Simulation summary

Task: estimate the EAM (force field) result for the (11-20) hexagonal AlCu surface [No. 187] (film 4.1 angstroms in thickness).
Answer: surface energy per unit area 1.5 J/m^2

When SiO2 (amorphous) is measured, the mean surface energy is 0.259 J/m² (296 K, surface in air, HF solution calorimetry).
Q: What does rigid-ion Morse (force field) give for the (001) alpha-cristobalite SiO<sub>2</sub> surface [No. 92] (film 8.8 angstroms in thickness)?
A: The surface energy per unit area is 2.3 J/m^2.

Task: estimate the PET-OMat-S (machine-learned potential) result for the (100) monoclinic BaSeS<sub>3</sub> surface [No. 11] (film 21.7 angstroms in thickness).
Answer: surface energy per unit area 0.2 J/m^2

Task: estimate the GGA-PBEsol result for the (11-20) surface of YAlO3 [R-3c] (8.0 Å film) (remark: doubtful: it includes the strain energy of another functional's geometry).
Answer: surface energy per unit area 1.5 J/m^2

Task: estimate the PET-OMat-S (machine-learned potential) result for the (11-20) rhombohedral ordered Cd<sub>0.5</sub>Zn<sub>0.5</sub>O surface [No. 160] (film 3.4 angstroms in thickness).
Answer: surface energy per unit area 0.5 J/m^2

Task: estimate the PET-OMAD-S (machine-learned potential) result for the (11-20) rhombohedral RhPt surface [No. 166] (film 8.2 angstroms in thickness).
Answer: surface energy per unit area 2.4 J/m^2

Task: estimate the PET-OMat-S (machine-learned potential) result for the (100) tetragonal LaTi<sub>2</sub>TaO<sub>8</sub> surface [No. 119] (film 7.1 angstroms in thickness).
Answer: surface energy per unit area 0.2 J/m^2

Task: estimate the GGA-PBEsol result for the (100) surface of InGaS2 [Pmn21] (3.8 Å film).
Answer: surface energy per unit area 0.3 J/m^2

Task: estimate the r²SCAN result for the (100) alpha-cristobalite-like CO<sub>2</sub> surface [No. 92] (film 10.2 angstroms in thickness).
Answer: surface energy per unit area -0.5 J/m^2

Task: estimate the r²SCAN result for the (11-20) surface of Ti2TaW3 [P3m1] (6.7 Å film).
Answer: surface energy per unit area 2.8 J/m^2

Q: What does GGA-PBE give for the (100) tetragonal ordered Hf<sub>0.5</sub>Zr<sub>0.5</sub>Se<sub>2</sub> surface [No. 119] (film 7.9 angstroms in thickness) (remark: doubtful: it includes the strain energy of another functional's geometry)?
A: The surface energy per unit area is 0.3 J/m^2.

Task: estimate the DFT-LDA result for the (001) wolframite-type ScTaO<sub>4</sub> surface (film 5.1 angstroms in thickness).
Answer: surface energy per unit area 1.6 J/m^2

Q: What does GGA-PBEsol give for the (10-10) AlN surface (film 10.8 angstroms in thickness) (remark: doubtful: it includes the strain energy of another functional's geometry)?
A: The surface energy per unit area is 2.3 J/m^2.

Task: estimate the GGA-PBE result for the (11-20) hexagonal Ti<sub>2</sub>OS<sub>2</sub> surface [No. 187] (film 8.4 angstroms in thickness) (remark: doubtful: it includes the strain energy of another functional's geometry).
Answer: surface energy per unit area 0.8 J/m^2

Q: What does GGA-PBEsol give for the (110) tetragonal NbCo<sub>2</sub>Al surface [No. 123] (film 5.9 angstroms in thickness)?
A: The surface energy per unit area is 2.5 J/m^2.

Task: estimate the PET-MAD-S 1.6 (machine-learned potential) result for the (001) orthorhombic MoGe<sub>2</sub> surface (film 12.8 angstroms in thickness).
Answer: surface energy per unit area 2.5 J/m^2

Q: What does MACE-MPA-0 (machine-learned potential) give for the (100) surface of HfO2 [P42/nmc] (9.0 Å film)?
A: The surface energy per unit area is 1.4 J/m^2.

Task: estimate the PET-MAD-S 1.6 (machine-learned potential) result for the (100) surface of TiMoSi2 [Pmn21] (7.9 Å film).
Answer: surface energy per unit area 1.9 J/m^2

Experiment gives Mo (bcc, Im-3m) a mean surface energy of 2.2 J/m².
Task: estimate the SCAN result for the (111) Mo surface (film 4.5 angstroms in thickness) (remark: doubtful: it includes the strain energy of another functional's geometry).
Answer: surface energy per unit area 3.2 J/m^2

Task: estimate the PBE+D3(BJ) result for the (100) alpha-PbO2-type GeO<sub>2</sub> surface (film 6.5 angstroms in thickness) (remark: doubtful: it includes the strain energy of another functional's geometry).
Answer: surface energy per unit area 2.1 J/m^2

Q: What does GGA-PBEsol give for the (101) tetragonal MnFe surface [No. 123] (film 5.9 angstroms in thickness) (remark: doubtful)?
A: The surface energy per unit area is 3.2 J/m^2.

Task: estimate the DFT-LDA result for the (11-20) hexagonal Ca<sub>3</sub>S<sub>2</sub>Se surface [No. 187] (film 6.0 angstroms in thickness) (remark: doubtful: it includes the strain energy of another functional's geometry).
Answer: surface energy per unit area 0.9 J/m^2

Q: What does GGA-PBEsol give for the (100) tetragonal MnFeNi<sub>2</sub> surface [No. 119] (film 7.0 angstroms in thickness) (remark: not the ground state)?
A: The surface energy per unit area is 2.5 J/m^2.

Q: What does DFT-LDA give for the (11-20) trigonal ordered CdSe<sub>0.5</sub>Te<sub>0.5</sub> surface [No. 156] (film 11.1 angstroms in thickness) (remark: doubtful: it includes the strain energy of another functional's geometry)?
A: The surface energy per unit area is 0.4 J/m^2.